| crystal | symmetry | case | functional | result |
|---|---|---|---|---|
| Hf2IrCu | Fm-3m | at the lattice parameters of Hf2FeCu | sX-LDA | density of states within about 0.2 eV of the Fermi energy 0.579 states/eV per atom; Fermi-surface average of vF 4.439 10⁵ m/s |
| ZrTi3Si4 | Cm | +1% uniaxial strain parallel to [100] | r²SCAN+D3(BJ) | mean atomic volume 15.3 Å³/atom |